DFT results

crystal & space group & system & functional & result \\
\hline
Ga$_{2}$AgAsSe$_{2}$ & I$\bar{4}$m2 & - & r2SCAN+rVV10 & energy above hull 24 meV/atom; cohesive energy 3.42 eV/atom; density 5.57 g/cm³ \\
ordered Mg$_{0.25}$Zn$_{0.75}$O & Pmn2$_{1}$ & negative charge carriers (e⁻) & r2SCAN+SOC & highest power factor over relaxation time (300 K) 2.1 ×10¹⁰ W/(m K² s); highest power factor over relaxation time (600 K) 5.8 ×10¹⁰ W/(m K² s); highest power factor over relaxation time (900 K) 10 ×10¹⁰ W/(m K² s) \\